Computed values

Task: estimate the transition-state theory on rev-vdW-DF2//r²SCAN+rVV10 result for the reaction OH* + HexSH → C6H13S* + H2O (HexSH = hexanethiol) on amorphous SiO2 with a methylated surface, used as a model of SiOCH, having 2.8 Si-CH3 and 1.4 OH per square nanometer (surface cell area 1.45 nm², p = 10 Pa) (remark: not checked against measurements; one patch of a glass that a learned potential made; the slab may have a lower form).
Answer: k_B T² d ln k_des/dT for the gaseous product at 250 °C 0.22 eV and lg(k_des/s⁻¹) for gaseous product desorption, T = 250 °C 12.3